First-principles data

Within LAK on r2SCAN geometries, an In atom (bonded to 5 O; 2.58 Å from the defect) at an O vacancy (charge +2; the missing O was bonded to 2 In and 1 Zn; nearest metals In at 2.4 Å, Zn at 2.5 Å, In at 2.6 Å, In at 3.3 Å and In at 3.6 Å) in In-Ga-Zn oxide (amorphous, 10:1:1 metal atomic ratio) (remark: such values missed their lab check, which had only other elements; a learned potential made the glass; the structure isn't a minimum in HSE06; includes a lasting rearrangement of the glass) is found to have a QCC C_Q for In-115 of 224 MHz.